DFT results

Compound  Symmetry  Case  Theory  Remark  Result
monoclinic Ga₂O₃  -  W_{Ga}, charge +1, spin 1, on the Ga site with 6 O at a mean 2.00 Å, about C1 symmetry, nucleus: W with 6 O at 1.95 to 2.11 Å, part of the defect and with the most spin  DD-PBE0 on HSE06 geometries  -  spin density integrated over the atom's Voronoi cell 1.526 electrons
diamond cubic Si  #227  Au at a substitutional site complexed with the vanadium interstitial, charge +2, spin 1, about C2v symmetry, nucleus: Si with 4 Si at 2.34 to 2.42 Å and 1 V at 2.47 Å, 2.47 Å from the atom with the most spin, mean of 2 alike  r2SCAN on HSE06 geometries  -  spin density integrated over the atom's Voronoi cell 0.023 electrons
HfO₂  #29  (C_{O} + V_{O}) complex, charge +1, spin 1/2, on the O site with 4 Hf at a mean 2.18 Å and the O site with 4 Hf at a mean 2.18 Å, about C1 symmetry, nucleus: Hf with 6 O at 1.99 to 2.84 Å and 1 C at 2.15 Å, 2.15 Å from the atom with the most spin  HSE06  this charge is never the stable one; the electron may be partly the host's own  spin density integrated over the atom's Voronoi cell 0.005 electrons; N_d↑ − N_d↓ in the atom's PAW sphere 0.004 electrons
rutile SnO2  P42/mnm  Ga on Sn's site next to a vacancy of O, charge +2, spin 1/2, about Cs symmetry, nucleus: Sn with 6 O at 2.02 to 2.20 Å, 2.2 Å from the atom with the most spin  DD-PBE0 on HSE06 geometries  -  spin density integrated over the atom's Voronoi cell -0.006 electrons
4H-CSi  -  (Cl_{C} + Ti_{Si}) complex, 4H polytype, charge -1, spin 1, on the quasi-cubic site of C and the quasi-cubic site of Si, about Cs symmetry, nucleus: Si with 4 C at 1.81 to 1.91 Å, 3.17 Å from the atom with the most spin, mean of 2 alike  PBEsol on HSE06 geometries  -  spin density integrated over the atom's Voronoi cell 0.014 electrons
HfO₄Si  #141  La_{Hf}, charge +1, spin 1, about C1 symmetry, nucleus: La with 8 O at 2.31 to 2.46 Å, part of the defect, 4.84 Å from the atom with the most spin  PBEsol on HSE06 geometries  the defect's images may have set the spin's place  spin density integrated over the atom's Voronoi cell 0.015 electrons
zircon-type O₄SiZr  -  (F_{O} + N_{O}) complex, charge +1, spin 1/2, about Cs symmetry, nucleus: F with 1 Si at 1.66 Å and 2 Zr at 2.34 to 2.61 Å, part of the defect, 2.61 Å from the atom with the most spin  PBEsol on HSE06 geometries  -  spin density integrated over the atom's Voronoi cell -0.001 electrons
wurtzite AlN  -  (Zr_{Al} + V_{Al}) complex, charge -1, spin 1/2, about C1 symmetry, nucleus: Zr with 5 N at 1.93 to 2.52 Å, part of the defect, 4.27 Å from the atom with the most spin  DD-PBE0 on HSE06 geometries  -  spin density integrated over the atom's Voronoi cell 0.001 electrons
zincblende AsGa  -  Ag_{Ga}, charge -1, spin 1/2, about C1 symmetry, nucleus: Ga with 4 As at 2.42 to 2.46 Å, 2.42 Å from the atom with the most spin  PBEsol on HSE06 geometries  sensitive to the k-mesh  spin density integrated over the atom's Voronoi cell 0.004 electrons
beta-N₄Si₃  -  Rhᵢ, charge 0, spin 1/2, about C1 symmetry, nucleus: Rh with 4 N at 2.38 to 2.58 Å and 2 Si at 2.52 to 2.72 Å, part of the defect and with the most spin  DD-PBE0 on HSE06 geometries  -  spin density integrated over the atom's Voronoi cell 0.881 electrons
hexagonal La₂O₃  -  (Y_{La} + V_{O}) complex, charge -1, spin 1/2, on the O site with 6 La at a mean 2.73 Å, about C1 symmetry, nucleus: La with 7 O at 2.31 to 2.76 Å, 6.74 Å from the atom with the most spin  DD-PBE0 on HSE06 geometries  this charge is never the stable one; the defect's images may have set the spin's place  spin density integrated over the atom's Voronoi cell 0.006 electrons
diamond-cubic Ge  Fd-3m  C on Ge's site next to interstitial H, at the measured lattice, charge 0, spin 1/2, about C3v symmetry, nucleus: Ge with 4 Ge at 2.41 to 2.45 Å, 2.41 Å from the atom with the most spin, mean of 3 alike  HSE06  -  spin density integrated over the atom's Voronoi cell 0.022 electrons; PAW-sphere s spin population of the atom -0.001 electrons; N_d↑ − N_d↓ in the atom's PAW sphere 0.005 electrons
zincblende Si₀.₅Ge₀.₅  -  Pd_{Si}, an ordered alloy, charge +1, spin 1/2, about C3v symmetry, nucleus: Si with 4 Ge at 2.39 to 2.41 Å, 6.19 Å from the atom with the most spin, mean of 3 alike  DD-PBE0 on HSE06 geometries  sensitive to the k-mesh  spin density integrated over the atom's Voronoi cell 0.033 electrons
monoclinic O₂Zr  -  Te_{O}, charge +1, spin 1/2, on the O site with 3 Zr at a mean 2.09 Å, about C1 symmetry, nucleus: Zr with 6 O at 2.04 to 2.31 Å and 1 Te at 2.71 Å, 2.71 Å from the atom with the most spin  DD-PBE0 on HSE06 geometries  this charge is never the stable one  spin density integrated over the atom's Voronoi cell 0.125 electrons
ordered Hf₀.₅Zr₀.₅O₂  #7  Co_{Hf}, polar orthorhombic phase, Hf and Zr in alternate (001) planes, charge +1, spin 1, about C1 symmetry, nucleus: Co with 6 O at 1.85 to 1.95 Å, part of the defect and with the most spin  PBEsol on HSE06 geometries  a lower, rearranged state exists; the ground state is unsure; another electronic state than HSE06's  spin density integrated over the atom's Voronoi cell 1.002 electrons
zinc-blende GaP  F-43m  Te on P's site next to a vacancy of Ga, charge -1, spin 1/2, about Cs symmetry, nucleus: P with 3 Ga at 2.31 to 2.33 Å, 3.73 Å from the atom with the most spin, mean of 2 alike  DD-PBE0 on HSE06 geometries  -  spin density integrated over the atom's Voronoi cell 0.041 electrons